Simulation summary

According to DFT (PBEsol), Cs$_{2}$PbSnI$_{6}$ [P4/mmm] (remark: doubtful: it includes the strain energy of another functional's geometry) has a formation energy of -1.13 eV/atom.